DFT results

| Compound | Symmetry | Case | Theory | Remark | Result | measured |
|---|---|---|---|---|---|---|
| cadmium sulphide (CdS) | I-4m2 | substitutional manganese impurity at the cadmium site (Mn_Cd), under +2% of biaxial strain in the (001) plane, 6.25% Mn | DFT (PBE) | - | net spin moment of the cell 5 μB; largest spin moment on one atom 4.104 μB | - |
| rhombohedral tungsten disulphide | - | 2D sheet, 4 layers | DFT-LDA | - | cleavage energy 0.21 J/m2 | - |
| cubic Laves phase LaIr2 | - | - | r2SCAN meta-GGA | - | density of states within about 0.4 eV of the Fermi level 0.657 states/eV per atom | - |
| L12 Fe3Ni | Pm-3m | (111) surface, 6.0 Å film | DFT (PBE) | - | theoretical band gap 0.00 eV | - |
| Ti2HfCN2(010) slab | Imm2 | 6.5 Å film | DFT (PBEsol) | - | surface energy 1.67 J/m2 | - |
| PtPd2Ni3Si3 | Amm2 | (010) surface, 5.3 Å film | PET-OMAD-S (machine-learned potential) | - | surface energy 1.96 J/m2 | - |
| alpha-stannous oxide | P4/nmm | 2D sheet, 2 layers | vdW-DF-C09 | - | cleavage energy 0.62 J/m2 | - |
| In3GaSe3S | Pm | - | HSE06@PBE | - | theoretical smallest direct gap 1.046 eV | - |
| Si5C2Ge3 | Cm | - | r2SCAN meta-GGA | doubtful: it includes the strain energy of another functional's geometry | energy of formation 0.22 eV/atom | - |
| titania(B) | - | (110) face, 10.7 Å film | PET-MAD-S 1.6 (machine-learned potential) | - | surface energy 0.77 J/m2 | TiO2 (rutile, P42/mnm): mean surface energy 2.2 J/m² (calorimetry) |
| cubic Laves phase ZrZn2 | - | - | DFT (PBE) | doubtful | density of states within about 0.4 eV of the Fermi level 0.971 states/eV per atom | - |
| AuNiSn | I4/mmm | - | DFT (PBEsol) | - | energy of formation -0.16 eV/atom | - |